Computed values

With PBEsol, we obtain for Sc2GeN (P63/mmc, hexagonal) a mass density of 4.89 g/cm^3, a formation energy with respect to competing phases of 55 meV per atom and a N(EF) of 0.28 per eV per atom. With r2SCAN+rVV10, we obtain for SrGeSe2 (Pmc21) an enthalpy of formation of -1.29 eV atom⁻¹. Calculations on W-site Mn (Mn_W) in γ-WO3 with r2SCAN, against HSE06's band edges yield a donor CTL below the CB minimum of 1.85 eV, an EA − EV of 1.15 eV and a depth ΔE of the deepest defect level from the closer of Ec and Ev of 1.42 eV. Calculations on Cs5Bi4 (C2/m, monoclinic) with r2SCAN+rVV10 yield a B0 of 13 GPa. Calculations on Gd2ZrO5 (C2/c, monoclinic) with r2SCAN yield an atomic volume of 14.1 Å³/atom. With r2SCAN, we obtain for the (011) face of Ca2Rh3Si5 (Ibam, orthorhombic) a surface formation energy of 1.37 J/m². Calculations on the (001) surface of BiSbTe3 (P2/m) with r2SCAN+rVV10 yield a surface formation energy of 0.16 J/m². With HSE06, we obtain for Ca24Co5InO36 (P-3) (remark: the magnetic order is undecided) a magnetic moment of 0.06 μB/atom. With r2SCAN, we obtain for SnGeO4 (I41md) a B0 of 218 GPa. Calculations on Bi2In3GaSe9 (P21/m, monoclinic) (nonmagnetic calculation) with r2SCAN+rVV10 yield an atomic volume of 26.8 Å³/atom. Calculations on Si-site Hg (Hg_Si) in monoclinic Cu2SiS3 with the study of a defect (r2SCAN, against HSE06's band edges) yield an energy of formation of the defect with the Fermi energy at the gap centre, in the growth limit that favours it of 1.68 eV. Calculations on the (120) face of V5Si4 (Pnma, orthorhombic) with r2SCAN yield a work function φ of 4.42 eV. Calculations on BaSb2Se4 (P21/c, monoclinic) with r2SCAN yield a magnetic moment of 0.00 μB/atom. Calculations on Sc3AlO6 (R-3, rhombohedral) with derived from HSE06, and from the study of self-trapping (r2SCAN, with the carrier's self-interaction removed), with any spin-orbit correction yield a calculated energy gap, corrected for any spin-orbit coupling, minus the depth of the self-trapped hole (STH) state measured from the VBM of 4.81 eV. Calculations on a single cadmium impurity atom in Ag24CdSn7 (Imm2, orthorhombic) with r2SCAN yield a dopant heat of solution ΔH_sol of -0.25 eV, a dopant solution enthalpy ΔH_sol at the solid solubility limit of -0.03 eV, a solute misfit volume ΔV of -4.0 Å³ and a binding energy E_bind between a dopant atom and a vacancy of -0.06 eV. With r2SCAN, we obtain for the (10-14) surface of Ti2CO (R-3m) a surface formation energy of 1.66 J/m².